DFT results

According to PET-MAD-S 1.6+D3(BJ) (machine-learned potential), Ge1 N2 O1 Si1 (Cm, monoclinic) ((100) biaxial strain, ε = -1.6%) has a volume of 12 Å³ per atom. At the PET-OMat-S (machine-learned potential) level, C1 Hf2 N1 Ti4 (P-3m1, trigonal) shows a volume of 15 Å³ per atom. At the r2SCAN+rVV10 level, Fe7 Ir1 (P-6m2, hexagonal) (under an applied pressure of 4 GPa) shows a volume of 10 Å³ per atom. According to DFT (PBE), Cd1 S1 Se1 Zn1 (P3m1, trigonal) ((0001) biaxial strain, ε = +2.4%) has a volume of 26 Å³ per atom.